Sr₂PtGa₂ in C2/m | DFT-r2SCAN | shortest Pt–Ga bond length: 2.52 angstrom | shortest Sr–Pt bond length: 3.15 angstrom
Mn₃Ti₃S₈ in R3̄m | DFT-r2SCAN | shortest Mn–S bond length: 2.35 angstrom | shortest Ti–S bond length: 2.46 angstrom